According to r2SCAN meta-GGA, a Cr-on-B substitution in cubic boron nitride (BN) (F-43m) (net spin 4 μB at charge -1 and 5 μB at charge -2) (remark: such energies were too low in their lab check) has a vertical photoionisation energy for electron release from charge state -2 of 0.39 eV and a vertical emission energy for radiative capture of a hole by the defect in charge state -2 of 4.60 eV.